DFT results

| crystal | symmetry | system | expt. | functional | calculated VBM–CBM gap [eV] |
|---|---|---|---|---|---|
| GaAlAsP | P4̄m2 | superlattice with a 4 + 4 repeat | - | DFT (PBE) | 1.29 |
| gallium(II) sulfide (GaS) | - | two-dimensional (2D) nanosheet, two monolayers stacked with a 180° twist, sulfur above gallium | - | PBE+D3(BJ) | 2.09 |
| NaAgIn₂Se₄ | Pc | superlattice with a 2 + 2 repeat | - | PBE0 | 2.16 |
| In₂GaAlP₄ | Pmm2 | - | Al0.25Ga0.25In0.5P (alloy, F-43m): band gap = 2.25 eV (disordered alloy, at direct-indirect crossover composition) | HSE06@PBE | 1.90 |